DFT results

With hybrid DFT (HSE06), we obtain for oxygen vacancy (V_O) close to the interface between amorphous Al<sub>2</sub>O<sub>3</sub> and amorphous SiO<sub>2</sub> (a-SiO<sub>2</sub> side, 5.9 Å from interface 2, site with 2 Si nearest neighbors) (remark: one site in one model; not converged with the cell's size; this method missed its lab check) a transition level above valence band of amorphous Al2O3 (+2/0) of 1.85 eV, a transition level below conduction band of amorphous Al2O3 (+2/0) of 3.59 eV, a transition level above valence band of amorphous SiO2 (+2/0) of 2.34 eV and a transition level below conduction band of amorphous SiO2 (+2/0) of 5.13 eV.